Zn₂Cd₃MgTe₄S₂ [Cm] | DFT-PBEsol | formation enthalpy -0.54 eV atom⁻¹
strontium pyroantimonate [Cmcm] | DFT-r2SCAN | formation enthalpy -2.28 eV atom⁻¹
In5GaAl2As8 [Amm2] | PET-OMat-S (machine-learned potential) | formation enthalpy -0.29 eV atom⁻¹
Pd2AsSe [P21/c] | AM05 (remark: doubtful: it includes the strain energy of another functional's geometry) | formation enthalpy -0.29 eV atom⁻¹
ordered Sn₀.₁₂₅Si₀.₈₇₅C [Pmm2] | DFT-r2SCAN | formation enthalpy -0.16 eV atom⁻¹
Sc₄Fe₂SiGe₃ [Cm] | DFT-HSE06 (remark: doubtful: it includes the strain energy of another functional's geometry) | formation enthalpy -0.63 eV atom⁻¹
AlNi₂Mg [Fm3̄m] | DFT (LDA) (remark: doubtful: it includes the strain energy of another functional's geometry) | formation enthalpy -0.44 eV atom⁻¹
Mg4PtSn [R-3m] | DFT-r2SCAN | formation enthalpy -0.41 eV atom⁻¹